Calculated properties

HSE06 + one-dimensional multiphonon theory predicts that a substitutional oxygen impurity at the nitrogen site complexed with a substitutional aluminum impurity at the silicon site (ON–AlSi) in beta-silicon nitride (P6₃/m) (on the N site with 3 Si neighbours at a mean 1.73 Å, net spin 0 μB at charge 0 and 1 μB at charge -1) (remark: one charge is never the lowest (negative U); one vibration describes it poorly; other routes probably dominate; such values missed their lab check badly, and real capture can be far faster) has a hole capture cross section by direct multiphonon emission at 300 K for the defect in charge state -1 of 1.2e-23 cm², a hole capture cross section by direct multiphonon emission at 150 K for the defect in charge state -1 of 5e-24 cm², a hole capture cross section by direct multiphonon emission at 450 K for the defect in charge state -1 of 4.2e-23 cm², a nonradiative hole capture coefficient at 300 K, direct multiphonon emission, for a centre initially in charge state -1 of 1.3e-16 cm³/s and a local Arrhenius activation energy of the cross-section for capturing a hole at charge -1, near 300 K of 0.06 eV.
rev-vdW-DF2 gives Sc substituting for one Al atom in the top layer of Al/Ir-terminated IrAl(110) (remark: this method missed its lab check on pure metals) a substitutional energy of Sc at the Al site (μ_Sc and μ_Al from the pure solids) of -0.56 eV and a segregation energy relative to the equivalent site 4.4 Å below the surface (negative if this site is favored) of -0.44 eV.
r2SCAN+rVV10 on rescaled rev-vdW-DF2 geometries gives one Hf-for-Si substitution 5.6 Å deep in ZrSi₂(021) with Si termination (axes c < a < b, Hf relaxes off the site) (remark: the same calculation in rev-vdW-DF2 missed its lab check on pure metals) a substitutional energy of Hf at the Si site (μ_Hf and μ_Si from the pure solids) of 1.60 eV.
PBEsol on HSE06 geometries predicts that a substitutional niobium impurity at the hafnium site complexed with a substitutional fluorine impurity at the oxygen site (NbHf–FO) in monoclinic hafnium dioxide (charge -1, spin 1/2, on the O site with 3 Hf at a mean 2.08 Å, about C1 symmetry, nucleus: Nb with 6 O at 2.10 to 2.28 Å and 1 F at 2.24 Å, part of the defect and with the most spin) (remark: transition-metal guests' couplings missed their lab check; this charge is never the stable one; the orbital term is left out, and may be large) has an axial part (A∥ − A_iso)/2 of the niobium-93 hyperfine tensor of -79.1 MHz.
r2SCAN on a learned potential's geometries predicts that an extra N atom in amorphous Ta75Si25 (mean over cells) (remark: a learned potential made the glass; too high, as those sites weren't relaxed in DFT) has a median relative energy of the remaining sites above the ground-state site of 2.31 eV.
transition-state theory with Eckart tunneling on PW6B95-D3(BJ)//ωB97X-D3(BJ) gives the ligand redistribution MoOF₄(g) + SiH₂I₂(g) → MoOF₃I(g) + SiH₂FI(g) (remark: not checked against measurements; part of the path wasn't followed, so the barrier may be higher) a common logarithm of the high-pressure limiting rate coefficient in cm³ molecule⁻¹ s⁻¹ at 100 °C of -20.8, a common logarithm of the high-pressure limiting rate coefficient in cm³ molecule⁻¹ s⁻¹ at 200 °C of -19.6, a common logarithm of the high-pressure limiting rate coefficient in cm³ molecule⁻¹ s⁻¹ at 300 °C of -18.7 and a common logarithm of the high-pressure limiting rate coefficient in cm³ molecule⁻¹ s⁻¹ at 400 °C of -18.1.
r²SCAN gives Ge at the symmetric [11̄00] tilt grain boundary with (112̄3) boundary plane in hcp Ru (substituting for Ru 1.7 Å from the boundary plane, one solute atom per 0.83 nm²) (remark: this method missed its lab check) a solute binding energy relative to a substitutional site in bulk Ru, negative if bound of -0.81 eV.
HSE06 ΔSCF on r2SCAN+rVV10 geometries gives a C atom (bonded to 3 H and N; C-N 1.46 Å; one of 5 alike) of intact adsorbed HfCp(NMe2)3 on bixbyite In₂O₃ exposing an adsorbate-free (111) plane (coverage 0.56 per nm²) (remark: not checked against measurements; at best metastable, as a reacted form is lower) a binding-energy shift of the C 1s photoelectron line from that of C with 3 H and one N as bonded neighbours in the gaseous HfCp(NMe2)3 precursor of 0.33 eV.
ωB97M-V//r2SCAN+rVV10 predicts that SiMe3F adsorbed on bare monoclinic ZrO2(-111) (coverage 0.75 per nm², intact) (remark: not checked against measurements; at best metastable, as a reacted form is lower in r2SCAN+rVV10) has an adsorption energy (negative if bound) of -1.12 eV.
r²SCAN gives an interstitial hydrogen atom complexed with a substitutional niobium impurity at the tungsten site (Hᵢ–Nb_W) in tungstenite (tungsten disulphide) (P6₃/mmc) (2H polytype, at the measured lattice, charge 0, C2v symmetry, local vibrational mode: the 5th highest of 5, mostly of atoms other than the defect's H, in a phonon gap) a squared amplitude of the normalized mass-weighted eigenvector on a Nb atom 1.90 Å from the defect H of 0.47, a squared amplitude of the normalized mass-weighted eigenvector on a nearby W atom (larger value of 2 such atoms) of 0.07 and a fractional contribution of a nearby tungsten atom to the kinetic energy of the mode (lesser of 2 such contributions) of 0.07.
rev-vdW-DF2 gives SiH₂CH₃ adsorbate on delta-Ni₂Si(100) indexed with b < a < c, Ni termination, precovered with Cl at 5.7 nm⁻² (1.05 nm² cell) (remark: the layer rearranges into a higher form than its reference, and a lower one may exist) a minimum bond length from adsorbed-species silicon to surface nickel of 2.29 Å, a minimum bond length from adsorbed-species hydrogen to surface nickel of 1.60 Å, an intra-adsorbate C–H bond length of 1.10 Å, an intra-adsorbate C–Si bond length of 1.87 Å and a r_max(Si–H), adsorbate-internal bonds of 1.69 Å.
HSE predicts that a substitutional carbon impurity at the oxygen site (CO) in hexagonal lanthanum(III) oxide (net spin 1 μB at charge +1 and 2 μB at charge 0, in a metastable form at charge 0) (remark: one charge is never the lowest (negative U)) has a (1+/0) defect level above the top of the valence band of 4.42 eV and a (1+/0) defect level below the bottom of the conduction band of 0.82 eV.
r²SCAN predicts that an oxygen vacancy defect complexed with a substitutional silver impurity at the zinc site (VO–AgZn) in zinc(II) oxide (ZnO) (net spin 1 μB at charge 0 and 0 μB at charge -1) (remark: one charge is never the lowest (negative U); such values missed their lab check) has an E_rel (q = 0, from the q = -1 geometry) of 0.55 eV, a HR factor, q = 0, starting at the q = -1 geometry of 23, an energy of the effective phonon mode at charge 0, 1D configuration coordinate for the 0/-1 transition of 17 meV, an E_rel (q = -1, from the q = 0 geometry) of 0.62 eV, a HR factor, q = -1, starting at the q = 0 geometry of 23 and an energy of the effective phonon mode at charge -1, 1D configuration coordinate for the 0/-1 transition of 21 meV.
r2SCAN on r2SCAN+rVV10 geometries gives the reaction Si-N + H2S → Si-SH + H-N of one molecule with one Si-N bond in amorphous Si₄₀O₄₀N₁₈C₁₀H₁₄ cell representing SiOCN with 11 at.% H (at one 1.72 Å bond picked for a low transition state, with the attacked Si bonded to 1 O and 3 N, and the leaving N to 1 H and 2 Si at angles of 116° and 116° to the bond) (remark: barely checked against measurements; the glass is a bond-switching model; probably about 0.2 eV too low, to judge by coupled cluster on molecules; the attacked bond doesn't fully break) a transition-state energy relative to the gas-phase molecule and pristine glass of 0.47 eV and a reaction barrier measured from the molecule's most stable state beside the bond of 0.69 eV.
r²SCAN gives an O atom (bonded to 1 In and 3 Zn; 3.86 Å from the defect) at an O vacancy holding two H (charge +2; as one H on metal and a hydroxyl; the missing O was bonded to 2 In and 2 Zn; nearest metals Zn at 1.9 Å, Zn at 1.9 Å, In at 2.6 Å, In at 2.9 Å and Zn at 3.3 Å) in amorphous oxide of In and Zn in the atomic ratio 1:5 (remark: such values missed their lab check; a learned potential made the glass) a ¹⁷O C_Q of 1.72 MHz and an electric-field-gradient (EFG) asymmetry η of 0.07.
DLPNO-CCSD(T)/CBS//B3LYP-D4 plus ωB97M-V/SMD solvation gives H₃O⁺-mediated Si–O bond hydrolysis in SiF₃–OSiH₃ (SiO₂ cluster model) in aqueous solution (4 further explicit waters, etchant at 1 mol/L, associative path) (remark: this method missed its lab check; probably too high, as the hydronium must stay beside the bond) a relative Gibbs energy of the post-reaction complex (25 °C, separated reactants as zero) of 49.9 kJ mol⁻¹.